Calculated properties

Within HSE06, WCu3 (space group No. 221) (same cell size and shape as WRu3) is found to have a N(E) within ~0.2 eV of E_F of 0.514 states/eV per atom, a spin polarization near the Fermi level of -56.21 % and a largest local spin magnetic moment μ_spin of 1.407 μB.
Within TPSS, TiV2C2 (space group No. 166) is found to have a N(E) within ~0.2 eV of E_F of 0.351 states/eV per atom.
NbCo2Cu (space group No. 225) (+1.5% (001) biaxial strain, out-of-plane dimension fixed) was studied in LDA, where its N(E) within ~0.2 eV of E_F equals 0.377 states/eV per atom, its average electron speed at the Fermi level equals 3.522 10⁵ m/s, its E_strain equals 6.641 meV per atom and its mean in-plane stress (negative in compression) equals 7.192 GPa.
Within HSE06, BaNiSi2 (space group R3m) is found to have a N(E) within ~0.2 eV of E_F of 0.306 states/eV per atom and an average electron speed at the Fermi level of 4.423 10⁵ m/s.